| crystal | space group | case | method | result |
|---|---|---|---|---|
| Hf3Se2 | I4/mmm | atomically thin sheet, 3 layers | MS0 | density of states within about 0.2 eV of the Fermi level 0.302 states/eV per atom |
| LiLa2SbO6 | P21/c | (010) surface, 11.5 Å film | hybrid DFT (HSE06) | theoretical smallest direct gap 4.103 eV |